First-principles data

## Fe<sub>4</sub>Co<sub>4</sub>Mn (I4/mmm, #139)
hybrid DFT (HSE06) results
density of states within about 0.2 eV of the Fermi level: 0.353 states/eV per atom
spin polarisation near the Fermi level: -35.76 %
largest spin moment on one atom: 3.931 μB

## C<sub>2</sub>H<sub>8</sub>BrN (C2/m, #12), keeping the C<sub>2</sub>H<sub>8</sub>IN lattice
N12 results
electron effective mass: 0.90 electron masses

## Pb2Hg2S3Te (R3m)
SevenNet-l3i5 (machine-learned potential) results
formation energy: -0.2 eV per atom

## Cu<sub>3</sub>Mn<sub>4</sub>LuO<sub>12</sub> (Im-3, #204)
DFT (r2SCAN) results
formation energy: -1.9 eV per atom